{"compound": "tetragonal Mg3IrAu2(110) surface", "space_group": "P4/mmm", "system": "slab thickness = 6.6 Å", "method": "HSE06", "theoretical band gap [eV]": 0.0}
{"compound": "monoclinic CaAl2O4", "space_group": "P21/m", "system": "Mo replacing Ca (MoCa), on 1 of 4 sublattice sites", "method": "LDA", "theoretical HOMO-LUMO gap [eV]": 1.069}
{"compound": "monoclinic Sn5Te6", "space_group": "C2/m", "system": "I replacing Te (ITe) (site 1 of 2), on 1 of 18 sublattice sites", "method": "r2SCAN", "density of electronic states g(E) within roughly 0.4 eV on either side of the Fermi level [states/eV per atom]": 0.444}
{"compound": "trigonal RbKAg2Te2(11-20) surface", "space_group": "P-3m1", "system": "slab thickness = 9.5 Å", "method": "HSE06", "theoretical band gap [eV]": 2.3}
{"compound": "tetragonal NbIrNiZn", "space_group": "I-4m2", "system": "Al replacing Ni (AlNi), on 1 of 8 sublattice sites", "method": "r2SCAN", "density of electronic states g(E) within roughly 0.4 eV on either side of the Fermi level [states/eV per atom]": 0.542}
{"compound": "LiEuO2", "space_group": "Pnma", "system": "(100) surface, 11.3 Å film", "method": "CHGNet 0.3.0 (machine-learned potential)", "surface formation energy [J/m^2]": 0.9}
{"compound": "Ta2Mo3", "space_group": "P4/mmm", "system": "(110) surface, 4.5 Å film", "method": "PBEsol", "remark": "doubtful", "density of electronic states g(E) within roughly 0.2 eV on either side of the Fermi level [states/eV per atom]": 1.411}
{"compound": "monoclinic Rb4RhO4", "space_group": "C2/m", "method": "vdW-DF-cx", "ΔH_f [eV per atom]": -1.4}